According to DD-PBE0, interstitial H in amorphous In-W oxide (In:W = 14:1) (remark: a learned potential made the glass; leaves out levels buried in the valence band) has a standard deviation over sites of the filled Kohn-Sham level of H (charge -1) of 0.18 eV.
At the r2SCAN-D4/SMD//B3LYP-D4 level, the Si-Si bond-breaking attack of HF2⁻(aq) on the SiH(SiH3)2-SiH3 cluster model of silicon (no further explicit waters, etchant at 1 mol/L, direct path with no adduct) (remark: this method missed its lab check; the change with temperature is unreliable; B3LYP-D4 and ωB97M-V disagree, so the saddle may be misplaced; a lower path may exist; with so few waters the barrier may be far off) shows a log10 of the Eyring rate per bond in s⁻¹ (80 °C, 1 mol/L of etchant) of -0.9.
At the LAK on r2SCAN geometries level, an O atom (bonded to 4 In; 3.88 Å from the defect) at interstitial H (charge -1; as a hydroxyl; nearest metals In at 2.4 Å, In at 2.5 Å, In at 2.7 Å, In at 2.9 Å and In at 2.9 Å) in In2O3 (amorphous) (remark: such values missed their lab check; a learned potential made the glass; it may ionize in a larger cell; metals trap two of the electrons, and in HSE06 such forms are almost never as stable as charge +1; includes a lasting rearrangement of the glass) shows a quadrupole coupling C_Q of ¹⁷O of 2.88 MHz.
At the LAK on r2SCAN geometries level, an H atom (neighbours Zn at 1.68 Å (which has 3 O), Zn at 1.73 Å (3 O), In at 2.42 Å (5 O); nearest O at 2.99 and 3.04 Å) at an O vacancy holding one H (charge +1; as H on metal; the missing O was bonded to 1 In and 2 Zn; nearest metals Zn at 1.7 Å, Zn at 1.9 Å, In at 2.2 Å, Zn at 3.3 Å and Zn at 3.5 Å) in amorphous In-Zn oxide (In:Zn = 1:1) (remark: such values missed their lab check, which had only other elements; a learned potential made the glass) shows a quadrupole coupling C_Q of ²H of 0.058 MHz and a field-gradient asymmetry η of 0.56.
According to r2SCAN with semicore states, a Ga atom (bonded to 4 O at 1.81 to 1.87 Å) in a-In-Ga-O (cation ratio In:Ga = 1:1) (defect-free, quenched sample 7) (remark: such values missed their lab check; a learned potential made the glass) has a quadrupole coupling C_Q of ⁷¹Ga of 18.7 MHz.
According to RPBE//rev-vdW-DF2, the reaction Cu(hfac)(cod)(g) + 8/3 NH3(g) → Cu(s) + cod(g) + 3/2 C2H2(g) + 2 CO(g) + 4/3 N2(g) + 6 HF(g) (cod: 1,5-cyclooctadiene, hfac: hexafluoroacetylacetonate) (remark: this method missed its lab check, putting depositions too far uphill) has an electronic reaction energy of 2.79 eV, a reaction free energy with each gas at 1 bar (200 °C) of -3.93 eV, a reaction free energy with each gas at 1 bar (300 °C) of -5.19 eV and a reaction free energy with each gas at 1 bar (400 °C) of -6.45 eV.
According to r2SCAN+rVV10, the etch step NF3(g) → F (on 1 Ga) + NF2 (on 1 P) (NF3 breaking its N-F bond) on adsorbate-free GaP(110) (1.25 nm² cell) has a Bader charge of the reacting Ga atom at the transition state of 0.96 e, a Bader charge of the reacting P atom at the transition state of -0.80 e, a Bader charge of the reacting N atom at the transition state of 0.84 e and a Bader charge of the reacting F atom at the transition state of -0.41 e.
According to DFT (r2SCAN), Sb migration by the interstitial mechanism in Ta2AlC (P63/mmc) (remark: not checked against measurements) has a migration barrier (within the (001) plane) of 1.17 eV, a upper bound on the migration barrier (in all three dimensions) of 8.71 eV and a solution energy at the highest saddle (against bulk Sb) of 4.53 eV.
According to RPBE//r2SCAN+rVV10, the reaction S-H* + Si2Cl6 → S-Si(SiCl3)Cl2* + HCl (first ligand exchange; SiCl3 = trichlorosilyl) on zinc-blende ZnS(110) with 1 ML H2S relative to surface Zn, 1/3 ML of it dissociated into SH and H (1.22 nm² cell) (remark: r2SCAN+rVV10 missed its lab check on barriers; the reference surface relaxed to a lower form) has an activation barrier (from the adsorbed state) of 0.95 eV, a transition-state energy (relative to the separated reactants) of 1.43 eV, a reverse barrier (from the adsorbed products) of 0.61 eV and an overall barrier (largest rise from any state to a later one, desorption included) of 1.43 eV.
According to LDA on r2SCAN+rVV10 geometries, a free-standing (100) film of 6 cation layers cut from polar orthorhombic (Pca21) ZrO2 (polar axis c, 1×2 cell, bare, doped with 1 Mg for Zr and 1 O vacancy per 51 Å² cell, dopants in the outermost cation layer) (remark: the same calculation in r2SCAN+rVV10 missed its lab check; the doped film is only metastable; the doped film is only metastable with the dopants in the middle; includes a rearrangement of a face with the dopants in the middle) has a segregation energy from the film's middle (negative if favorable) of -1.448 eV per Mg.
At the optB86b-vdW on r2SCAN geometries level, Ta solute in OsAl (Pm-3m, no. 221) (rich limits set by the pure elements or spontaneous vacancies, ignoring other compounds) (remark: the same calculation in r2SCAN missed its lab check; this route is in doubt) shows an equilibrium activation energy of diffusion by Os vacancies, from its most stable site (Os-rich) of 5.70 eV and an equilibrium activation energy of diffusion by Os vacancies, from its most stable site (Al-rich) of 3.49 eV.
According to r2SCAN on r2SCAN+rVV10 geometries, a Cl atom (bonded to W; Cl-W 2.27 Å; one of 2 alike) of intact adsorbed WCl5 on Mo(110), with half a layer of O in threefold hollows (2×1) (coverage 0.89 per nm²) (remark: partly dissociated, with a bond stretched by over 18%; at best metastable, as a reacted form is lower; may include a change of magnetic state) has a Bader charge of Cl (with the core hole, counting its charge) of 0.03 e and an adsorbate's gain of Bader electrons with the core hole (which overstates the charge transfer) of 0.92.
According to hybrid DFT (HSE06), an O atom (bonded to 3 Hf at 1.99 to 2.24 Å; 3.6 Å from the defect's centre; 3.1 Å into the amorphous HfO2 from the interface) at interstitial O (charge +2; 5.4 Å into the amorphous HfO2 from the interface) in a stack of amorphous SiO2 with an amorphous HfO2 overlayer (remark: one small model of the interface; includes a wider rearrangement of the stack) has an intrinsic-atomic-orbital (IAO) charge of O (ground state) of -0.78 e.
At the r2SCAN+rVV10 level, a C atom (bonded to 2 H, O and C; C-O 1.45 Å, C-C 1.51 Å; one of 2 alike) of intact adsorbed Si(OEt)4 on bare (0001)-oriented β-Si3N4 surface (coverage 0.67 per nm²) (remark: the surface is metastable, as it has a lower form; partly dissociated, with a bond stretched by over 18%) shows a bond length C-H of 1.09 Å and a height above the adsorbate-free surface's top heavy atom of 2.1 Å.
At the LAK on r2SCAN geometries level, an O atom (bonded to 4 Zn at 1.92 to 2.00 Å) (the higher in coupling of 2 such) in amorphous Ga-Zn oxide (Ga:Zn = 1:5) (defect-free, quenched sample 7) (remark: such values missed their lab check; a learned potential made the glass) shows a quadrupole coupling C_Q of ¹⁷O of 3.93 MHz.
At the ωB97M-V//ωB97X-D3(BJ) level, Nb(N(CH3)2)5 + BH3 → NbH(N(CH3)2)4 + BH2N(CH3)2 (gas phase) shows a Eckart tunneling factor at the highest transition state (100 °C) of 1, a Eckart tunneling factor at the highest transition state (200 °C) of 1, a Eckart tunneling factor at the highest transition state (300 °C) of 1 and a Eckart tunneling factor at the highest transition state (400 °C) of 1.
At the r2SCAN + T-matrix and Boltzmann transport level, a Fe_C center in cubic diamond (carbon) (charge +1, 1 unpaired electron, no free-carrier scattering) (remark: this method missed its lab check on dopants that give free carriers; leaves out scattering by the defect's spin or reorientation) shows a threshold defect concentration (lowering the lattice thermal conductivity at 300 K by 10%) of 1.6e+18 cm⁻³ and a threshold defect concentration (lowering the lattice thermal conductivity at 300 K by 50%) of 2.5e+19 cm⁻³.
At the PBEsol molecular dynamics level, one impact of a neutral 35 eV Ar atom on GaN(0001) with 0.75 ML Cl (three per four top-layer Ga atoms) (incident along the normal, on a line that passes 1.42 Å from Cl 1.8 Å above the top and 0.16 Å from Ga 0.1 Å below the top, slab at 0 K) (remark: not checked against measurements; one trajectory, not a mean) shows a greatest depth of the Ar (below the host's highest atom, negative above it) of -0.92 Å and a greatest recoil energy of any of the slab's atoms of 7.73 eV.
According to r2SCAN molecular dynamics, the recoil ejection of Br from the surface of rearranged form of bare monoclinic HfO2(001), then modified (O replaced by 2 Br: 2.8 per nm²) (kick along the outward normal to the Br atom, which has 1 Br-Hf bond to the surface and is outermost, 1.06 nm² cell at 0 K, one trajectory after a recoil of 5.589 eV) (remark: the fragment may still share charge with the slab where its flight was stopped) has a gain in potential energy (at 15.37 fs) of 0.88 eV, a gain in potential energy (at 32.37 fs) of 2.01 eV, a gain in potential energy (at 50.37 fs) of 2.87 eV, a gain in potential energy (at 71.37 fs) of 3.57 eV, a gain in potential energy (at 95.37 fs) of 4.11 eV and a gain in potential energy (at 122.37 fs) of 4.40 eV.
According to B3LYP-D4/C-PCM, the first transition state in the aqueous cleavage of the Si-O bond of Si(CH3)(OH)2-OSiH3 (a cluster model of a low-k organosilicate) by water (2 further explicit waters, in pure water, associative path; at this point: Si-O forms and 2 H transfers) has a Si-O distance (bond to the leaving group) of 1.803 Å, a magnitude of the imaginary frequency of 351 cm-1, a Si-O distance (forming bond) of 1.804 Å and an angle between the forming bond and the bond to the leaving group of 174 degrees.
According to r2SCAN-D4//ωB97X-D3(BJ), the gas-phase dissociative ionization e⁻ + SeCl(OSiMe3) → SeCl + OSiMe3⁺ (rearranged) + 2 e⁻ (remark: not checked against measurements) has a thermochemical threshold energy at 0 K of 8.84 eV.
According to DFT (r2SCAN), a Zn atom (bonded to 4 O; 3.95 Å from the defect) at two interstitial H from a split H2 (charge 0; as one H on metal and a hydroxyl; the metals nearest to either H are Zn at 1.7 Å, Zn at 1.7 Å, Zn at 2.3 Å, Zn at 2.4 Å and Zn at 2.6 Å) in amorphous In-Zn oxide (In:Zn = 1:5) (remark: such values missed their lab check; a learned potential made the glass) has a quadrupole coupling C_Q of ⁶⁷Zn of -25.6 MHz and a field-gradient asymmetry η of 0.78.
At the rev-vdW-DF2 level, the reaction AlH3(N(CH3)3)* → AlH3* + N(CH3)3* on Al-terminated Al3Ta(110) precovered with 7.2 Cl per nm² (1.4 nm² cell) (remark: the layer has a lower arrangement that the search missed; the surface itself rearranges; may include a further rebuilding of the surface; further bonds break past the saddle) shows a Al-N distance in the transition state (breaking bond) of 3.55 Å, a magnitude of the transition state's imaginary frequency (rigid slab) of 22 cm-1, a net Bader charge on the adsorbate in the transition state of -0.68 e and a zero-point correction to the forward barrier of -0.09 eV.
At the harmonic transition-state theory on r2SCAN+rVV10//rev-vdW-DF2 level, the reaction Ti(CH3)2Cp2* → Ti(cyclo[CCHCHCHCH])(CH3)2(Cp)* + H* on Si/Ti-terminated Ti5Si3(0001) (remark: the same calculation in rev-vdW-DF2 missed its lab check on barriers; run without spin, with rev-vdW-DF2's change with spin added; the program warned about an electronic state; the barrier may be too low, as DFT didn't follow the whole path) shows a log10 of the forward rate constant in s⁻¹ (200 °C) of 7.9, a log10 of the forward rate constant in s⁻¹ (300 °C) of 8.7, a log10 of the forward rate constant in s⁻¹ (400 °C) of 9.3 and a log10 of the reaction probability per collision from the gas (300 °C) of 0.0.
According to r2SCAN with HSE06 band edges, an As_Zn center in ordered Mg0.25Zn0.75Se (P-43m, no. 215) (an ordered alloy, with the pure elements as reservoirs) (remark: not checked against measurements) has a formation energy with Fermi level in mid gap of 2.87 eV and a most stable charge with Fermi level in mid gap of 1 e.
At the PBE0-D3(BJ)/SMD//B3LYP-D4 level, the attack of HF2⁻ on SiF3-OZr(OH)3 (a cluster representing zirconium silicate) that breaks the Si–O bond in water (3 further explicit waters, etchant at 1 mol/L, an alternative to the lowest path found, associative path) (remark: this method missed its lab check; the metal has fewer neighbors than in many solids, so may react far more easily than its film; the metal may hold too few waters; forms with a further bridge, which can be much lower, were left out) shows a Gibbs energy barrier at 25 °C (largest rise from the reactants or any minimum reached first) of 56.3 kJ/mol.
At the PBEsol + harmonic transition-state theory on rescaled r2SCAN geometries and vibrations level, F interstitial migration in iridium monosilicide (Pnma, no. 62) (at rest F takes a site of Si and pushes that atom out, in the fastest direction, along [010], under 1 bar each of HF and H2, as if the solution stayed dilute and no compound formed) (remark: not checked against measurements; the barrier along one axis is at rougher settings; one hop wasn't confirmed by a DFT saddle, so a barrier may be higher) shows a log10 of the permeability in atoms/(m s) (100 °C) of -35.4, a log10 of the permeability in atoms/(m s) (400 °C) of -12.2 and a log10 of the permeability in atoms/(m s) (800 °C) of -1.2.
At the TASK on r2SCAN geometries level, rutile GeO2 (P42/mnm) with W/(W+Ge) = 2.08% (7.5×10²⁰ cm⁻³) (periodic array of neutral dopants, at the undoped r2SCAN lattice, site symmetry mmm, no spin-orbit coupling) (remark: not checked against measurements; another form is close in energy, and other methods may prefer it) shows a band velocity relative to the undoped band's (corrected for the array's band folding, conduction band, at the level that one electron per dopant would reach) of 0.98, a spectral weight kept by the unfolded band (conduction band, at the level that one electron per dopant would reach) of 97 %, a share of the band on W (conduction band, at the level that one electron per dopant would reach) of 0.3 % and a share of the band on the replaced atom before doping (conduction band, at the level that one electron per dopant would reach) of 1.2 %.
According to B3LYP-D4/C-PCM, the first intermediate in the aqueous cleavage of the Si-Si bond of Si(OH)3-Si(OH)3 (a cluster model of silicon) by HF (3 further explicit waters, etchant at 1 mol/L, associative path; at this point: adduct) has a Si-Si distance (bond to the leaving group) of 2.344 Å, a Si-F distance (new bond) of 1.801 Å and an angle between the new bond and the bond to the leaving group of 84 degrees.
According to DFT (r2SCAN), a N_i center in elemental tantalum (Im-3m, no. 229) (most stable site, N next to 6 Ta) has a vibrational energy ħω of N in the fixed host (lowest of three modes) of 57 meV, a vibrational energy ħω of N in the fixed host (middle of three modes) of 57 meV and a vibrational energy ħω of N in the fixed host (highest of three modes) of 94 meV.
At the r2SCAN+rVV10 level, the etch step *ZrCl2 + HCl(g) → *ZrCl2-Cl + H (on 1 O), where Cl is shared with Zr (HCl splitting its H-Cl bond; once the site has reacted with 2 HCl) on monoclinic ZrO2 (001) surface without adsorbates (1.07 nm² cell) (remark: not checked against measurements; the surface is metastable, as it has a lower form) shows a reaction energy (from the separated reactants to the product) of -1.40 eV and an energy of the same dissociation (from the separated reactants to its lowest product found, which may be bonded otherwise than in the equation) of -1.42 eV.
According to DFT (LDA), polar Pca2₁ Hf0.5Zr0.5O2 with cation-site fractions of 12.5% Sc and 6.25% W (stress-free, one quasi-random Hf13Zr13Sc4W2O64 cell, single domain, axis 1 the long one and 3 along the polarization as counted from fluorite) (remark: not checked against measurements) has a piezoelectric constant e33 of -1.77 C/m², a piezoelectric constant e31 of -1.74 C/m², a piezoelectric constant e32 of -1.70 C/m², a piezoelectric constant e15 of -0.29 C/m² and a piezoelectric constant e24 of 0.71 C/m².